compound & space group & case & theory & remark & interatomic distance between P and the closest of the zinc atoms neighboring it or its unrelaxed position [angstrom] & longitudinal spring constant between phosphorus and its nearest zinc atom among the neighbors of its relaxed and initial positions [eV/Å²] \\
\hline
indium gallium zinc oxide & No. 160 & P_O center, ordered structural model, O site with 3 Ga and 1 Zn nearest neighbors, q = +1, P displaced from the site after relaxation & DFT (PBEsol) & its small supercell probably lowers the symmetry & 3.15 & 0.6 \\